Relaxed structures from a DFT study of B on Si's site at the C core of the basal 90° Shockley partial in SiC (P63mc)

They can include metastable forms and reference structures, such as a clean host or a free molecule. Learned potentials proposed many of the starting structures, and made any amorphous part.

The defect in the dipole's cell (BC448Si447, net moment 1 μB), relaxed in r2SCAN:
896
Lattice="19.5304 -20.1947 -1.4829 17.7455 20.1947 1.5496 0 0 12.3107" pbc="T T T"
C 7.033 -2.956 -0.109
Si 5.366 -2.21 -0.08
C 19.099 -17.969 -0.028
Si 20.895 -17.343 -0.024
C 15.687 -15.425 -0.012
C 20.98 -15.449 -0.003
Si 17.461 -14.802 -0.004
Si 22.772 -14.823 0.005
C 17.498 -12.908 0.016
C 22.812 -12.919 0.027
Si 15.735 -12.277 0.015
Si 21.04 -12.285 0.024
Si 26.387 -12.318 0.047
C 10.428 -10.415 0.022
C 15.736 -10.398 0.032
C 21.052 -10.39 0.042
Si 13.963 -9.781 0.032
Si 19.272 -9.76 0.041
C 8.649 -7.948 0.004
C 13.943 -7.903 0.049
Si 10.421 -7.355 0.036
C 31.814 -5.318 0.028
Si 6.944 -4.834 -0.043
Si 28.18 -4.576 0.037
C 33.738 -2.811 -0.005
C 28.17 -2.602 0.002
Si 31.969 -2.15 -0.021
C 26.399 -10.399 0.053
Si 24.619 -9.748 0.051
C 19.251 -7.863 0.059
C 24.616 -7.831 0.065
C 29.973 -7.827 0.052
Si 15.698 -7.26 0.057
Si 21.023 -7.231 0.065
Si 26.4 -7.178 0.067
C 10.414 -5.507 0.059
C 15.647 -5.377 0.08
C 20.969 -5.339 0.086
C 26.385 -5.257 0.081
Si 12.138 -4.817 0.077
Si 17.394 -4.728 0.086
Si 22.738 -4.693 0.094
C 12.079 -2.927 0.12
C 17.279 -2.836 0.11
C 22.621 -2.799 0.124
Si 10.311 -2.39 0.133
Si 15.483 -2.22 0.117
Si 20.793 -2.187 0.116
Si 26.225 -2.075 0.132
C 15.247 -0.336 0.141
C 20.574 -0.303 0.135
Si 18.767 0.323 0.123
B 7.203 0.351 0.12
Si 13.414 0.272 0.179
Si 24.046 0.37 0.194
C 25.84 -0.22 0.3
C 9.82 -0.541 0.384
C 8.215 -0.498 0.961
C 29.621 -0.195 1.304
Si 7.877 -2.348 1.418
C 2.915 -0.313 1.432
Si 4.722 0.315 1.41
Si 31.412 0.385 1.427
Si 18.242 -17.333 1.514
C 23.649 -15.463 1.544
C 18.326 -15.441 1.532
Si 14.831 -14.777 1.53
Si 20.107 -14.811 1.539
Si 7.768 -7.341 1.534
C 7.781 -5.482 1.514
C 4.446 -2.862 1.453
C 31.001 -2.759 1.531
Si 2.717 -2.209 1.459
Si 34.672 -2.185 1.529
Si 29.21 -2.051 1.501
C 34.88 -0.291 1.493
Si 36.683 0.334 1.507
C 4.908 2.2 1.46
C 31.585 2.274 1.5
Si 6.745 2.768 1.457
Si 33.359 2.881 1.515
Si 28.164 3.021 1.526
C 6.81 4.674 1.499
C 28.177 4.869 1.541
Si 29.947 5.45 1.54
C 12.205 9.773 1.549
Si 10.428 10.435 1.543
C 15.802 12.31 1.531
C 21.104 12.29 1.536
Si 17.587 12.934 1.529
Si 22.876 12.897 1.536
Si 12.243 12.973 1.529
C 17.649 14.827 1.509
C 22.918 14.776 1.514
Si 14.101 15.485 1.505
Si 19.44 15.458 1.505
C 19.561 17.355 1.477
Si 17.815 17.998 1.476
C 14.856 -12.895 1.551
C 20.15 -12.912 1.559
C 25.485 -12.944 1.579
Si 13.09 -12.272 1.551
Si 18.382 -12.283 1.558
Si 23.71 -12.293 1.571
C 13.087 -10.407 1.566
C 18.388 -10.394 1.576
C 23.725 -10.388 1.586
Si 11.313 -9.806 1.564
Si 16.613 -9.766 1.575
Si 21.942 -9.754 1.585
Si 27.291 -9.749 1.595
C 11.303 -7.945 1.573
C 16.59 -7.876 1.593
C 21.929 -7.85 1.601
C 27.296 -7.82 1.602
Si 13.055 -7.298 1.587
Si 18.353 -7.243 1.6
Si 23.707 -7.209 1.607
Si 29.08 -7.172 1.59
C 13.021 -5.423 1.611
C 18.297 -5.355 1.621
C 23.666 -5.31 1.627
C 29.094 -5.237 1.577
Si 9.539 -4.898 1.591
Si 14.754 -4.753 1.622
Si 20.055 -4.714 1.628
Si 30.926 -4.66 1.564
Si 25.446 -4.646 1.631
C 9.546 -3.057 1.648
Si 18.126 -2.201 1.649
C 10.497 2.075 1.641
C 15.933 2.201 1.641
C 21.247 2.23 1.643
C 26.428 2.39 1.638
Si 12.292 2.762 1.637
Si 17.697 2.837 1.634
Si 22.985 2.878 1.644
C 12.229 4.664 1.599
C 17.611 4.726 1.608
C 22.919 4.762 1.61
Si 8.619 5.275 1.558
Si 14.014 5.327 1.599
Si 19.376 5.366 1.605
Si 24.662 5.433 1.596
C 8.633 7.211 1.554
C 13.988 7.236 1.576
C 19.338 7.259 1.582
C 24.642 7.303 1.577
C 29.953 7.32 1.559
Si 12.199 7.857 1.566
Si 17.557 7.88 1.577
Si 22.868 7.898 1.579
Si 28.178 7.922 1.562
C 17.551 9.772 1.557
C 22.857 9.771 1.562
Si 15.776 10.407 1.55
Si 21.09 10.402 1.556
Si 26.397 10.383 1.564
C 14.651 -2.86 1.651
C 19.935 -2.821 1.652
C 25.352 -2.746 1.668
Si 12.865 -2.262 1.667
Si 23.487 -2.156 1.667
C 12.552 -0.383 1.739
C 17.917 -0.316 1.662
C 23.218 -0.278 1.719
Si 16.101 0.308 1.67
Si 21.417 0.339 1.678
Si 10.669 0.179 1.844
Si 26.622 0.545 1.882
Si 7.445 0.228 2.751
Si 28.832 0.548 2.807
C 5.593 -0.348 2.907
Si 6.936 -4.84 3.037
C 7.009 -2.964 2.979
Si 5.328 -2.245 2.987
C 32.238 -0.263 2.98
Si 2.062 0.326 2.978
Si 34.037 0.349 3.027
C 7.667 2.116 2.979
C 2.229 2.217 2.998
C 29.007 2.394 3.043
Si 4.037 2.838 2.999
Si 30.766 2.943 3.046
Si 5.923 5.335 3.041
C 14.978 14.841 3.047
C 20.295 14.814 3.048
Si 22.076 15.434 3.043
Si 16.782 15.467 3.044
C 16.899 17.365 3.02
C 19.099 -17.969 3.052
Si 20.894 -17.343 3.057
C 15.687 -15.425 3.066
C 20.98 -15.449 3.076
Si 17.461 -14.801 3.074
Si 22.771 -14.821 3.085
C 17.498 -12.908 3.093
C 22.812 -12.918 3.106
Si 15.735 -12.277 3.093
Si 21.04 -12.284 3.103
Si 26.387 -12.314 3.126
C 10.427 -10.414 3.099
C 15.736 -10.397 3.11
C 21.051 -10.39 3.119
C 26.398 -10.397 3.131
Si 13.963 -9.78 3.108
Si 19.272 -9.76 3.119
Si 24.619 -9.747 3.129
C 8.648 -7.946 3.079
C 13.943 -7.901 3.124
C 19.251 -7.863 3.136
C 24.616 -7.83 3.143
C 29.973 -7.826 3.13
Si 10.42 -7.351 3.108
Si 15.698 -7.26 3.134
Si 21.023 -7.23 3.143
Si 26.4 -7.178 3.144
C 10.411 -5.499 3.127
C 31.815 -5.318 3.106
Si 28.181 -4.576 3.114
C 33.739 -2.812 3.074
C 28.17 -2.602 3.08
Si 31.97 -2.15 3.057
C 34.204 2.239 3.052
Si 9.535 2.69 3.134
C 9.521 4.622 3.116
C 14.931 4.708 3.143
C 20.273 4.739 3.149
C 25.543 4.833 3.136
C 30.81 4.816 3.073
Si 11.315 5.292 3.129
Si 16.706 5.353 3.141
Si 22.028 5.384 3.144
Si 27.298 5.467 3.091
C 11.307 7.216 3.109
C 16.669 7.252 3.119
C 21.995 7.27 3.121
C 27.293 7.328 3.099
Si 9.528 7.861 3.093
Si 14.882 7.871 3.112
Si 20.219 7.886 3.118
Si 25.518 7.915 3.112
C 9.536 9.786 3.083
C 14.881 9.771 3.092
C 20.208 9.771 3.098
C 25.511 9.776 3.104
Si 13.104 10.414 3.086
Si 18.439 10.406 3.092
Si 23.738 10.392 3.098
C 13.127 12.327 3.07
C 18.46 12.302 3.071
C 23.741 12.266 3.079
Si 14.921 12.944 3.066
Si 20.237 12.924 3.07
C 15.647 -5.376 3.156
C 20.97 -5.339 3.163
C 26.385 -5.256 3.158
Si 12.14 -4.818 3.153
Si 17.394 -4.728 3.163
Si 22.739 -4.693 3.172
C 12.083 -2.934 3.196
C 17.278 -2.835 3.186
C 22.621 -2.799 3.201
Si 10.32 -2.402 3.216
Si 15.482 -2.22 3.191
Si 20.794 -2.186 3.193
Si 26.225 -2.075 3.21
C 15.247 -0.335 3.215
C 20.575 -0.303 3.212
Si 18.768 0.323 3.199
C 13.239 2.167 3.186
C 18.603 2.216 3.177
C 23.865 2.261 3.189
Si 15.014 2.816 3.174
Si 20.354 2.852 3.176
Si 25.568 2.971 3.175
Si 13.414 0.274 3.252
Si 24.045 0.37 3.272
C 25.84 -0.22 3.378
C 9.884 -0.569 3.491
C 8.306 -0.557 4.141
C 29.621 -0.195 4.381
C 4.438 -2.871 4.536
Si 7.891 -2.387 4.506
Si 2.714 -2.21 4.539
C 2.924 -0.314 4.507
Si 4.745 0.301 4.47
Si 31.412 0.385 4.505
C 4.928 2.192 4.524
Si 6.768 2.779 4.527
C 18.002 19.893 4.532
Si 18.242 -17.332 4.592
C 23.653 -15.468 4.619
C 18.326 -15.441 4.61
Si 14.831 -14.777 4.608
Si 20.107 -14.811 4.617
C 14.856 -12.894 4.628
C 20.15 -12.912 4.637
Si 13.09 -12.272 4.628
Si 18.382 -12.283 4.636
C 13.087 -10.406 4.643
Si 11.312 -9.805 4.64
C 11.302 -7.943 4.647
Si 7.767 -7.344 4.612
C 7.781 -5.487 4.592
Si 30.926 -4.661 4.642
C 31.001 -2.759 4.609
Si 34.672 -2.185 4.607
Si 29.21 -2.051 4.579
C 34.88 -0.291 4.573
Si 36.682 0.334 4.589
C 31.585 2.274 4.578
Si 33.359 2.881 4.593
Si 28.164 3.021 4.603
C 6.814 4.683 4.578
C 28.177 4.869 4.619
Si 8.623 5.287 4.638
Si 29.946 5.451 4.617
C 8.634 7.219 4.632
C 29.952 7.32 4.636
Si 12.202 7.862 4.645
Si 28.178 7.922 4.639
C 12.206 9.776 4.627
C 17.55 9.772 4.634
C 22.857 9.77 4.64
Si 10.429 10.437 4.621
Si 15.776 10.407 4.628
Si 21.089 10.401 4.634
Si 26.397 10.385 4.641
C 15.801 12.31 4.609
C 21.102 12.288 4.613
Si 17.586 12.933 4.607
Si 22.873 12.894 4.613
Si 12.243 12.973 4.606
C 17.647 14.826 4.586
C 22.911 14.772 4.59
Si 14.102 15.485 4.583
Si 19.439 15.455 4.583
C 19.558 17.353 4.555
Si 17.813 17.997 4.554
C 25.486 -12.943 4.659
Si 23.711 -12.293 4.65
C 18.388 -10.394 4.653
C 23.725 -10.388 4.664
Si 16.613 -9.766 4.652
Si 21.942 -9.754 4.662
Si 27.291 -9.748 4.674
C 16.59 -7.876 4.67
C 21.929 -7.85 4.679
C 27.296 -7.82 4.68
Si 13.055 -7.3 4.663
Si 18.353 -7.243 4.677
Si 23.707 -7.209 4.685
Si 29.08 -7.172 4.668
C 13.022 -5.426 4.686
C 18.297 -5.356 4.698
C 23.666 -5.31 4.704
C 29.094 -5.236 4.655
Si 9.544 -4.913 4.669
Si 14.755 -4.754 4.698
Si 20.055 -4.714 4.706
Si 25.446 -4.645 4.708
C 9.56 -3.083 4.727
C 14.655 -2.861 4.727
C 19.936 -2.821 4.728
C 25.352 -2.746 4.746
Si 12.871 -2.263 4.742
Si 18.128 -2.202 4.725
Si 23.487 -2.156 4.745
C 17.919 -0.316 4.737
Si 16.105 0.308 4.744
C 10.505 2.084 4.713
C 15.935 2.201 4.718
C 21.246 2.23 4.721
C 26.428 2.39 4.716
Si 12.301 2.767 4.713
Si 17.698 2.837 4.711
Si 22.985 2.878 4.721
C 12.234 4.67 4.676
C 17.612 4.726 4.685
C 22.919 4.762 4.687
Si 14.018 5.33 4.677
Si 19.377 5.366 4.683
Si 24.662 5.433 4.673
C 13.99 7.238 4.654
C 19.338 7.26 4.66
C 24.642 7.303 4.654
Si 17.557 7.88 4.655
Si 22.868 7.898 4.656
C 12.574 -0.381 4.82
C 23.217 -0.278 4.796
Si 21.417 0.339 4.756
Si 10.704 0.185 4.933
Si 26.622 0.545 4.96
Si 7.488 0.218 5.8
Si 28.832 0.548 5.884
C 5.621 -0.353 5.972
C 7.681 2.112 6.047
C 19.102 -17.969 6.129
Si 20.899 -17.344 6.132
C 15.687 -15.425 6.144
Si 6.939 -4.846 6.119
C 7.019 -2.973 6.065
Si 5.34 -2.249 6.061
Si 31.97 -2.15 6.135
C 32.238 -0.263 6.058
Si 2.075 0.324 6.056
Si 34.037 0.349 6.106
C 2.238 2.216 6.073
C 34.203 2.239 6.131
C 29.007 2.394 6.121
Si 4.051 2.831 6.071
Si 30.765 2.943 6.124
Si 5.926 5.337 6.119
C 13.127 12.328 6.148
C 18.459 12.301 6.149
Si 14.921 12.944 6.144
Si 20.236 12.922 6.148
C 14.978 14.841 6.125
C 20.292 14.811 6.127
Si 22.073 15.427 6.123
Si 16.782 15.466 6.122
C 16.899 17.364 6.099
C 20.982 -15.45 6.153
Si 17.46 -14.801 6.151
Si 22.774 -14.825 6.161
C 17.498 -12.908 6.171
C 22.814 -12.92 6.183
Si 15.735 -12.277 6.17
Si 21.041 -12.285 6.18
Si 26.388 -12.318 6.206
C 10.428 -10.415 6.176
C 15.736 -10.398 6.187
C 21.052 -10.39 6.197
C 26.398 -10.399 6.21
Si 13.963 -9.781 6.185
Si 19.272 -9.76 6.196
Si 24.619 -9.748 6.207
C 8.648 -7.948 6.157
C 13.943 -7.904 6.2
C 19.251 -7.863 6.214
C 24.616 -7.831 6.221
C 29.973 -7.826 6.208
Si 10.422 -7.357 6.186
Si 15.698 -7.261 6.21
Si 21.023 -7.231 6.221
Si 26.4 -7.178 6.222
C 10.416 -5.508 6.205
C 15.649 -5.378 6.232
C 20.969 -5.339 6.241
C 26.384 -5.256 6.236
C 31.815 -5.318 6.184
Si 12.144 -4.824 6.229
Si 17.396 -4.729 6.24
Si 22.738 -4.693 6.249
Si 28.181 -4.576 6.192
C 33.739 -2.811 6.152
C 28.17 -2.602 6.157
Si 9.544 2.691 6.209
C 9.526 4.625 6.193
C 14.933 4.709 6.222
C 20.273 4.739 6.227
C 25.543 4.833 6.213
C 30.81 4.816 6.151
Si 11.318 5.295 6.206
Si 16.707 5.353 6.219
Si 22.028 5.384 6.222
Si 27.298 5.467 6.168
C 11.309 7.219 6.186
C 16.67 7.252 6.197
C 21.995 7.27 6.199
C 27.293 7.328 6.177
Si 9.529 7.864 6.172
Si 14.883 7.872 6.19
Si 20.218 7.886 6.196
Si 25.518 7.915 6.189
C 9.536 9.787 6.161
C 14.882 9.772 6.171
C 20.208 9.77 6.176
C 25.511 9.776 6.181
Si 13.104 10.415 6.164
Si 18.438 10.405 6.17
Si 23.738 10.39 6.176
C 23.74 12.265 6.157
C 12.093 -2.94 6.271
C 17.283 -2.836 6.262
C 22.621 -2.799 6.279
Si 10.33 -2.41 6.29
Si 15.489 -2.221 6.266
Si 20.793 -2.187 6.271
Si 26.225 -2.075 6.287
C 15.261 -0.336 6.29
C 20.574 -0.303 6.29
Si 13.438 0.275 6.328
Si 18.767 0.323 6.277
Si 24.045 0.37 6.349
C 13.244 2.168 6.263
C 18.602 2.215 6.255
C 23.864 2.261 6.267
Si 15.017 2.817 6.252
Si 20.354 2.852 6.254
Si 25.568 2.971 6.252
C 25.84 -0.22 6.455
C 9.904 -0.575 6.564
C 8.333 -0.552 7.198
C 29.621 -0.195 7.459
Si 4.774 0.298 7.548
C 4.45 -2.865 7.616
Si 7.906 -2.379 7.588
Si 2.723 -2.209 7.618
C 2.944 -0.314 7.586
Si 31.411 0.386 7.582
C 4.938 2.188 7.6
Si 6.775 2.774 7.601
C 19.56 17.353 7.636
Si 17.815 17.997 7.634
C 18.009 19.893 7.611
Si 18.242 -17.332 7.668
C 23.655 -15.471 7.696
C 18.326 -15.44 7.687
Si 14.831 -14.777 7.686
Si 20.108 -14.811 7.694
C 25.489 -12.954 7.739
C 14.856 -12.895 7.706
C 20.15 -12.912 7.714
Si 13.09 -12.273 7.706
Si 18.382 -12.283 7.714
Si 23.713 -12.298 7.728
C 13.088 -10.407 7.721
C 18.388 -10.394 7.731
C 23.726 -10.391 7.741
Si 11.313 -9.808 7.718
Si 16.613 -9.766 7.73
Si 21.943 -9.755 7.74
C 11.304 -7.947 7.726
C 16.589 -7.876 7.748
Si 7.768 -7.346 7.691
Si 13.057 -7.304 7.74
Si 29.08 -7.172 7.746
C 7.784 -5.49 7.672
C 29.094 -5.237 7.733
Si 9.548 -4.92 7.745
Si 30.926 -4.661 7.72
C 31 -2.759 7.687
Si 34.673 -2.185 7.686
Si 29.21 -2.051 7.656
C 34.884 -0.291 7.651
Si 36.688 0.334 7.667
C 31.584 2.274 7.655
Si 33.358 2.882 7.671
Si 28.164 3.021 7.681
C 6.819 4.678 7.654
C 28.177 4.869 7.696
Si 8.626 5.286 7.715
Si 29.946 5.451 7.695
C 8.635 7.217 7.71
C 13.99 7.238 7.732
C 19.338 7.259 7.738
C 24.642 7.303 7.732
C 29.953 7.32 7.714
Si 12.202 7.862 7.724
Si 17.557 7.88 7.733
Si 22.868 7.897 7.734
Si 28.178 7.922 7.717
C 12.206 9.776 7.706
C 17.55 9.772 7.713
C 22.857 9.77 7.718
Si 10.429 10.436 7.7
Si 15.776 10.407 7.707
Si 21.089 10.4 7.712
Si 26.397 10.383 7.719
C 15.801 12.31 7.687
C 21.102 12.288 7.691
Si 17.586 12.933 7.685
Si 22.873 12.893 7.692
Si 12.243 12.973 7.685
C 17.648 14.826 7.665
C 22.912 14.77 7.669
Si 14.102 15.485 7.661
Si 19.439 15.455 7.662
Si 27.291 -9.749 7.751
C 21.929 -7.851 7.757
C 27.297 -7.82 7.758
Si 18.353 -7.243 7.755
Si 23.708 -7.21 7.763
C 13.028 -5.434 7.761
C 18.297 -5.356 7.776
C 23.666 -5.31 7.782
Si 14.759 -4.757 7.775
Si 20.055 -4.714 7.784
Si 25.446 -4.646 7.786
C 9.571 -3.09 7.802
C 14.666 -2.865 7.802
C 19.935 -2.821 7.807
C 25.351 -2.746 7.823
Si 12.887 -2.271 7.815
Si 18.127 -2.202 7.804
Si 23.487 -2.156 7.823
C 17.919 -0.317 7.818
Si 16.105 0.307 7.826
Si 21.416 0.339 7.834
C 10.513 2.076 7.79
C 15.934 2.2 7.798
C 21.246 2.23 7.799
C 26.428 2.39 7.793
Si 12.303 2.768 7.791
Si 17.698 2.837 7.79
Si 22.984 2.878 7.799
C 12.235 4.67 7.754
C 17.612 4.726 7.764
C 22.919 4.762 7.765
Si 14.018 5.33 7.754
Si 19.377 5.366 7.761
Si 24.662 5.433 7.751
C 12.604 -0.386 7.886
C 23.217 -0.278 7.874
Si 10.755 0.171 7.991
Si 26.622 0.545 8.037
Si 7.513 0.244 8.872
Si 28.832 0.548 8.962
C 7.03 -2.966 9.146
Si 5.355 -2.24 9.144
C 5.655 -0.347 9.067
C 32.238 -0.263 9.135
Si 2.091 0.324 9.136
C 7.686 2.115 9.135
C 2.24 2.215 9.149
Si 4.052 2.828 9.146
C 19.101 -17.968 9.205
Si 20.898 -17.343 9.207
C 15.687 -15.425 9.221
C 20.981 -15.449 9.229
Si 17.461 -14.801 9.229
Si 22.773 -14.825 9.237
C 17.498 -12.908 9.249
Si 15.735 -12.277 9.248
C 8.65 -7.949 9.236
Si 6.946 -4.841 9.199
C 33.738 -2.812 9.229
C 28.17 -2.602 9.235
Si 31.969 -2.15 9.212
Si 34.037 0.349 9.182
C 34.204 2.239 9.207
C 29.006 2.395 9.198
Si 30.765 2.943 9.202
C 30.81 4.816 9.229
Si 5.932 5.319 9.203
Si 27.299 5.467 9.246
C 9.536 9.785 9.239
C 14.882 9.771 9.249
Si 13.104 10.414 9.243
Si 18.439 10.406 9.248
C 13.128 12.327 9.226
C 18.46 12.302 9.227
C 23.74 12.265 9.236
Si 14.922 12.944 9.223
Si 20.237 12.923 9.226
C 14.979 14.841 9.203
C 20.295 14.813 9.205
Si 22.078 15.431 9.202
Si 16.782 15.467 9.2
C 16.901 17.365 9.178
C 22.813 -12.921 9.26
Si 21.04 -12.286 9.257
Si 26.389 -12.319 9.282
C 10.429 -10.415 9.255
C 15.736 -10.398 9.265
C 21.052 -10.391 9.275
C 26.399 -10.4 9.287
Si 13.963 -9.781 9.264
Si 19.272 -9.76 9.274
Si 24.62 -9.749 9.284
C 13.942 -7.903 9.28
C 19.251 -7.864 9.292
C 24.616 -7.832 9.298
C 29.974 -7.827 9.285
Si 10.423 -7.359 9.264
Si 15.697 -7.261 9.29
Si 21.023 -7.231 9.298
Si 26.4 -7.178 9.3
C 10.422 -5.511 9.283
C 15.647 -5.378 9.312
C 20.969 -5.339 9.319
C 26.384 -5.257 9.314
C 31.814 -5.318 9.262
Si 12.157 -4.837 9.306
Si 17.394 -4.729 9.319
Si 22.738 -4.693 9.327
Si 28.18 -4.576 9.27
C 12.127 -2.964 9.344
C 17.28 -2.836 9.342
Si 15.485 -2.222 9.348
Si 20.793 -2.187 9.349
C 13.238 2.165 9.344
C 18.602 2.215 9.334
C 23.865 2.261 9.345
Si 9.545 2.689 9.284
Si 15.014 2.815 9.332
Si 20.354 2.852 9.332
Si 25.568 2.971 9.33
C 9.526 4.622 9.268
C 14.931 4.707 9.3
C 20.273 4.739 9.305
C 25.543 4.833 9.291
Si 11.316 5.292 9.284
Si 16.706 5.352 9.298
Si 22.028 5.384 9.3
C 11.308 7.216 9.263
C 16.669 7.252 9.275
C 21.995 7.27 9.277
C 27.294 7.328 9.254
Si 9.528 7.86 9.251
Si 14.882 7.871 9.269
Si 20.219 7.886 9.274
Si 25.519 7.915 9.267
C 20.208 9.77 9.254
C 25.511 9.776 9.259
Si 23.738 10.391 9.254
C 22.621 -2.799 9.357
Si 10.378 -2.456 9.358
Si 26.225 -2.075 9.365
C 15.255 -0.337 9.374
C 20.574 -0.303 9.368
Si 13.428 0.273 9.412
Si 18.767 0.323 9.356
Si 24.045 0.37 9.427
C 25.84 -0.22 9.533
C 9.992 -0.63 9.568
C 8.537 -0.69 10.009
C 29.621 -0.195 10.537
Si 18.242 -17.332 10.745
C 7.788 -5.489 10.749
C 4.459 -2.846 10.7
Si 7.946 -2.367 10.662
Si 2.728 -2.204 10.697
Si 29.21 -2.051 10.734
C 2.962 -0.311 10.671
C 34.882 -0.291 10.725
Si 4.806 0.311 10.65
Si 36.686 0.335 10.74
Si 31.411 0.386 10.66
C 4.927 2.19 10.678
C 31.585 2.274 10.733
Si 6.765 2.716 10.707
Si 33.358 2.882 10.748
C 6.821 4.645 10.742
C 17.65 14.827 10.743
C 22.916 14.776 10.75
Si 14.101 15.485 10.738
Si 19.442 15.458 10.74
C 19.566 17.355 10.714
Si 17.819 17.998 10.712
C 18.019 19.894 10.689
C 23.651 -15.468 10.773
C 18.326 -15.441 10.765
Si 14.831 -14.777 10.763
Si 20.108 -14.811 10.771
C 14.856 -12.895 10.784
C 20.15 -12.912 10.792
C 25.486 -12.949 10.812
Si 13.09 -12.272 10.784
Si 18.382 -12.283 10.791
Si 23.711 -12.296 10.804
C 13.088 -10.406 10.799
C 18.388 -10.394 10.809
C 23.725 -10.39 10.819
Si 11.313 -9.806 10.797
Si 16.613 -9.766 10.808
Si 21.942 -9.755 10.818
Si 27.291 -9.75 10.828
C 11.303 -7.945 10.807
C 16.589 -7.876 10.826
C 21.929 -7.851 10.834
C 27.297 -7.82 10.835
Si 7.77 -7.345 10.769
Si 13.056 -7.302 10.823
Si 18.353 -7.243 10.833
Si 23.708 -7.21 10.84
Si 29.08 -7.172 10.823
C 13.024 -5.43 10.849
C 29.094 -5.237 10.81
Si 9.555 -4.923 10.826
Si 30.926 -4.661 10.797
C 31 -2.759 10.764
Si 34.673 -2.185 10.762
Si 28.164 3.021 10.759
C 12.227 4.662 10.832
C 17.611 4.726 10.841
C 22.919 4.762 10.843
C 28.177 4.869 10.774
Si 8.62 5.268 10.795
Si 14.013 5.326 10.833
Si 19.376 5.366 10.839
Si 24.662 5.433 10.829
Si 29.947 5.451 10.773
C 8.633 7.208 10.788
C 13.987 7.235 10.81
C 19.338 7.259 10.816
C 24.642 7.303 10.81
C 29.953 7.32 10.792
Si 12.199 7.857 10.802
Si 17.557 7.88 10.811
Si 22.868 7.897 10.812
Si 28.179 7.922 10.795
C 12.205 9.773 10.784
C 17.551 9.772 10.791
C 22.857 9.77 10.796
Si 10.429 10.435 10.777
Si 15.776 10.407 10.784
Si 21.09 10.402 10.79
Si 26.397 10.382 10.797
C 15.802 12.31 10.764
C 21.103 12.29 10.769
Si 17.587 12.934 10.762
Si 22.875 12.896 10.771
Si 12.243 12.973 10.762
C 18.296 -5.356 10.854
C 23.666 -5.31 10.86
Si 14.756 -4.755 10.856
Si 20.055 -4.714 10.862
Si 25.446 -4.646 10.864
C 9.594 -3.102 10.877
C 14.658 -2.863 10.887
C 19.935 -2.821 10.885
C 25.352 -2.746 10.901
Si 12.874 -2.268 10.9
Si 18.126 -2.202 10.883
Si 23.487 -2.156 10.9
C 17.918 -0.317 10.897
Si 16.103 0.307 10.906
Si 21.417 0.339 10.912
C 10.486 2.067 10.864
C 15.933 2.2 10.875
C 21.247 2.23 10.876
C 26.428 2.39 10.871
Si 12.289 2.759 10.87
Si 17.697 2.837 10.868
Si 22.985 2.878 10.877
C 12.569 -0.386 10.973
C 23.217 -0.278 10.952
Si 10.68 0.173 11.08
Si 26.622 0.545 11.115
Si 28.832 0.548 12.04
C 5.681 -0.288 12.203
C 32.238 -0.263 12.212
Si 2.074 0.326 12.204
C 7.605 1.965 12.243
C 2.234 2.217 12.226
Si 4.044 2.832 12.226
Si 34.036 0.349 12.259
C 34.204 2.239 12.285
C 29.007 2.395 12.276
Si 30.766 2.943 12.279
C 9.505 4.587 12.349
C 30.81 4.816 12.306
Si 5.927 5.327 12.27
Si 27.299 5.467 12.324
C 11.302 7.206 12.341
C 27.294 7.328 12.332
Si 9.526 7.858 12.326
Si 14.881 7.87 12.346
Si 25.519 7.915 12.345
C 9.535 9.783 12.316
C 14.881 9.771 12.326
C 20.208 9.771 12.332
C 25.511 9.776 12.338
Si 13.104 10.414 12.32
Si 18.439 10.407 12.326
Si 23.738 10.391 12.331
C 13.128 12.327 12.303
C 18.462 12.304 12.305
C 23.742 12.265 12.313
Si 14.921 12.944 12.3
Si 20.239 12.926 12.304
C 14.979 14.841 12.281
C 20.299 14.818 12.282
Si 22.082 15.441 12.282
Si 16.782 15.467 12.277
C 16.9 17.365 12.253
C 13.234 2.165 12.42
C 18.602 2.215 12.411
C 23.865 2.261 12.422
Si 9.499 2.625 12.376
Si 15.011 2.814 12.408
Si 20.354 2.852 12.41
Si 25.568 2.971 12.408
C 14.93 4.706 12.377
C 20.273 4.739 12.382
C 25.543 4.833 12.369
Si 11.304 5.275 12.362
Si 16.705 5.352 12.375
Si 22.028 5.384 12.377
C 16.668 7.251 12.352
C 21.995 7.27 12.354
Si 20.219 7.886 12.351
C 18.009 19.894 13.761
